DFT results

formula; case; theory; remark; result
bare Al(111); ordered monolayer of the thiol C11H22S (R-SH → RS* + ½ H2, R = undec-10-enyl); rev-vdW-DF2; this kind of calculation missed its lab check; grafting density σ with minimum energy per molecule (σ = 3.63, 4.15 or 4.84) 3.63 molecules/nm²
H-passivated diamond(111) surface, with every outermost C atom capped by one H; ordered monolayer of the alkene C8H8 (C-H* + R-CH=CH2 → C-CH2CH2R*, R = phenyl); rev-vdW-DF2; this kind of calculation missed its lab check; grafting density σ with minimum energy per molecule (σ = 3.65, 4.56 or 5.21) 4.56 molecules/nm²
bare Ag(111); ordered monolayer of the alcohol C4H10O (R-OH → RO* + ½ H2, R = butyl); BEEF-vdW on rev-vdW-DF2 geometries; this kind of calculation missed its lab check; grafting density σ with minimum energy per molecule (σ = 3.97, 4.63 or 5.56) 4.63 molecules/nm²
Pt(111) (clean surface); ordered monolayer of the phosphonic acid C6H7O3P (R-PO(OH)2 → RPO3* + H2, R = phenyl); rev-vdW-DF2; this kind of calculation missed its lab check; grafting density σ with minimum energy per molecule (σ = 3.75, 4.28 or 5) 5.00 molecules/nm²
bare rutile TiO2(110); ordered monolayer of the sulfonic acid C12H26O3S (R-SO3H → RSO3* + H*, R = dodecyl, H* on a surface anion); r2SCAN+rVV10 on rev-vdW-DF2 geometries; "this kind of calculation missed its lab check; sensitive to the slab's thickness; at one density or more, not every molecule is bonded to the surface; at one density or more, protons moved, so the layer isn't quite the equation's product"; grafting density σ with minimum energy per molecule (σ = 2.61, 3.49 or 5.23) 2.61 molecules/nm²
adsorbate-free MgO(100); ordered monolayer of the thiol C10H5F17S (R-SH → RS* + H*, R = 1H,1H,2H,2H-perfluorodecyl, H* on a surface anion); BEEF-vdW on rev-vdW-DF2 geometries; "this kind of calculation missed its lab check; at one density or more, protons moved, so the layer isn't quite the equation's product"; grafting density σ with minimum energy per molecule (σ = 2.84, 3.25 or 3.79) 3.79 molecules/nm²
adsorbate-free GaN(101̄0); ordered monolayer of the phosphonic acid C18H39O3P (R-PO(OH)2 → RPO3H* + H*, R = octadecyl, H* on a surface anion); rev-vdW-DF2; "this kind of calculation missed its lab check; at one density or more, protons moved, so the layer isn't quite the equation's product"; grafting density σ with minimum energy per molecule (σ = 2.43, 3.04 or 4.06) 3.04 molecules/nm²